First-principles data

Q: What does SevenNet-0 (machine-learned potential) give for a neutral selenium-site vacancy (V_Se) (site 4 of 8) in monoclinic Se8Ta3W in Cm (36-atom cell, chemical potentials of the pure elements) (remark: doubtful: it includes the strain energy of another functional's geometry)?
A: The formation energy is 2.14 eV.

Q: What does r²SCAN+D3(BJ) give for a neutral phosphorus-site vacancy (V_P) (site 3 of 3) in rhombohedral AsP3 in R3m (As-rich environment, 64 atoms per supercell) (remark: doubtful: it includes the strain energy of another functional's geometry)?
A: The formation energy is 1.20 eV.

Task: estimate the HSE result for neutral antisite nickel on the cadmium sublattice (Ni_Cd) in cubic CdLuNi4 in F-43m (24-atom cell, chemical potentials of the pure elements) (remark: doubtful: it includes the strain energy of another functional's geometry).
Answer: formation energy 1.00 eV

Q: What does GGA-PBEsol give for a neutral Ga vacancy (site 1 of 3) in InGa5P6 in P2 (24-atom cell, from the pure elements)?
A: The formation energy is 4.13 eV.

Q: What does r²SCAN+rVV10 give for a neutral silicon-site vacancy (V_Si) in monoclinic Cu3Si in C2/m (Cu-rich environment, 32 atoms per supercell) (remark: doubtful: it includes the strain energy of another functional's geometry)?
A: The formation energy is 0.70 eV.

Task: estimate the PET-OMAD-S (machine-learned potential) result for a neutral arsenic-site vacancy (V_As) in orthorhombic AsPd2Sc5 in Fmmm (32-atom cell, chemical potentials of the pure elements).
Answer: formation energy 4.07 eV

Q: What does HSE give for a neutral boron-site vacancy (V_B) in monoclinic B2Ba2Pt7Sr in C2/m (36-atom cell, chemical potentials of the pure elements) (remark: doubtful: it includes the strain energy of another functional's geometry)?
A: The formation energy is 1.46 eV.

Q: What does PET-MAD-S 1.6 (machine-learned potential) give for a neutral iridium-site vacancy (V_Ir) in trigonal Ge2Ir3Sc3Si in P31m (27-atom cell, chemical potentials of the pure elements)?
A: The formation energy is 2.34 eV.

Q: What does optPBE-vdW give for a neutral tin-site vacancy (V_Sn) (site 3 of 3) in triclinic Ge4Sn3 in P-1 (Ge-rich environment, 28 atoms per supercell) (remark: doubtful: it includes the strain energy of another functional's geometry)?
A: The formation energy is 1.19 eV.

Q: What does r²SCAN give for a neutral In-on-Al antisite in InGa2AlS6 in C2/c (40-atom cell, from the pure elements)?
A: The formation energy is 1.15 eV.

Q: What does HSE give for a neutral titanium-site vacancy (V_Ti) in monoclinic Nb6Ta2Ti in C2/m (36-atom cell, chemical potentials of the pure elements) (remark: doubtful: it includes the strain energy of another functional's geometry)?
A: The formation energy is 3.09 eV.

Q: What does GGA-PBEsol give for a neutral molybdenum-site vacancy (V_Mo) (site 2 of 2) in tetragonal Mo2Ta3 in P4/mmm (Ta-rich environment, 40 atoms per supercell)?
A: The formation energy is 2.94 eV.

Task: estimate the GGA-PBEsol result for a neutral gallium-site vacancy (V_Ga) (4-fold site) in tetragonal Ga2YZn2 in P4/nmm (30-atom cell, chemical potentials of the pure elements).
Answer: formation energy 1.21 eV

Task: estimate the r²SCAN result for neutral antisite thallium on the palladium sublattice (Tl_Pd) in cubic F3PdTl in Pm-3m (40-atom cell, chemical potentials of the pure elements).
Answer: formation energy -1.39 eV

Q: What does HSE give for a neutral Se vacancy (site 4 of 5) in Zn8S3Se5 in R3m (48-atom cell, from the pure elements)?
A: The formation energy is 3.80 eV.

Task: estimate the r²SCAN result for a neutral rubidium-site vacancy (V_Rb) (8-fold site) in rhombohedral Br6MnRb4 in R-3c (44-atom cell, chemical potentials of the pure elements).
Answer: formation energy 4.41 eV

Task: estimate the r²SCAN+SOC result for neutral interstitial boron (B_i) in monoclinic BCaPt3 in Pm (30-atom cell, chemical potentials of the pure elements) (remark: doubtful: it includes the strain energy of another functional's geometry).
Answer: formation energy 0.43 eV

Q: What does r²SCAN give for a neutral vanadium-site vacancy (v_V) in hexagonal N5Nb3V2 in P-6m2 (40-atom cell, chemical potentials of the pure elements)?
A: The formation energy is 4.20 eV.

Q: What does HSE give for neutral interstitial nitrogen (N_i) in tetragonal In5MgSe8 in I-4m2 (28-atom cell, chemical potentials of the pure elements) (remark: doubtful: it includes the strain energy of another functional's geometry)?
A: The formation energy is 2.29 eV.

Task: estimate the GGA-PBEsol result for a neutral Se vacancy (site 3 of 3) in CdSe in R3m (42-atom cell, Cd-rich).
Answer: formation energy 1.71 eV

Q: What does MACE-MPA-0 (machine-learned potential) give for a neutral C vacancy in Hf2Nb2CN3 in P4/mmm (32-atom cell, from the pure elements)?
A: The formation energy is 0.97 eV.

Task: estimate the TM result for a neutral phosphorus-site vacancy (V_P) (next to 1 Al and 3 Ga) in rhombohedral Al3Ga5N4P4 in R3m (48-atom cell, chemical potentials of the pure elements) (remark: doubtful: it includes the strain energy of another functional's geometry).
Answer: formation energy 1.48 eV

Q: What does DFT-LDA give for neutral antisite phosphorus on the beryllium sublattice (P_Be) in hexagonal BeNaP in P63/mmc (54-atom cell, chemical potentials of the pure elements) (remark: doubtful: it includes the strain energy of another functional's geometry)?
A: The formation energy is 1.73 eV.

Q: What does PET-OMAD-S (machine-learned potential) give for neutral interstitial hydrogen (H_i) in tetragonal AgSc4Zn5 in P4/mmm (40-atom cell, chemical potentials of the pure elements)?
A: The formation energy is -0.28 eV.